Computed values

r2SCAN+D4 run on ZnCd₆MgSe₈ (space group P4̄2m), Te-for-Se substitution (Te_Se) (next to 3 Cd and 1 Mg), 1 in every 16 substituted finished: substitution energy = 0.63 eV
MACE-MPA-0 (machine-learned potential) run on Sn₄InCu₂Au (space group P3̄m1), Ni-for-Cu substitution (Ni_Cu), 1 in every 8 substituted finished: substitution energy = -0.50 eV
DFT (PBEsol) run on CaLa₂CSn (space group P2/m), Si-for-Sn substitution (Si_Sn), 1 in every 6 substituted finished: substitution energy = 1.12 eV
DFT (PBEsol) run on Zn₃Mg₂SSe₄ (space group R3m), Ag-for-Mg substitution (Ag_Mg) (site 2 of 2), 1 in every 8 substituted finished: substitution energy = 3.03 eV
HSE06 hybrid DFT run on Pt₂WMg (space group P4/mmm), Cd-for-Mg substitution (Cd_Mg), 1 in every 8 substituted finished: substitution energy = 0.75 eV
r2SCAN meta-GGA run on MgNiAu6 (space group P4/mmm), Co substituting for Ni, 1 in 4 (remark: doubtful) finished: substitution energy = 0.04 eV
PET-MAD-S 1.6 (machine-learned potential) run on In₅N₃P₂ (space group Cm), Sn-for-In substitution (Sn_In) (site 3 of 5), 1 in every 15 substituted finished: substitution energy = 0.30 eV
SevenNet-0 (machine-learned potential) run on W₆Ti (space group R3̄m), Ta-for-Ti substitution (Ta_Ti), 1 in every 4 substituted finished: substitution energy = 0.13 eV
DFT-LDA run on MgO (space group Ibam), S-for-O substitution (S_O) (site 1 of 3), 1 in every 24 substituted (remark: doubtful: it includes the strain energy of another functional's geometry) finished: substitution energy = 4.93 eV
HSE06 hybrid DFT run on MoSi₇C₈ (space group I4̄m2), Bi-for-Si substitution (Bi_Si) (site 2 of 2), 1 in every 14 substituted finished: substitution energy = 5.72 eV
SevenNet-l3i5 (machine-learned potential) run on Al₃Ga₂In₃As₈ (space group P222), Mg-for-In substitution (Mg_In) (site 2 of 3), 1 in every 6 substituted finished: substitution energy = -0.67 eV
SevenNet-0 (machine-learned potential) run on GeBi₄STe₆ (space group P3̄m1), Cl-for-Te substitution (Cl_Te) (site 3 of 3), 1 in every 18 substituted (remark: doubtful: it includes the strain energy of another functional's geometry) finished: substitution energy = -0.86 eV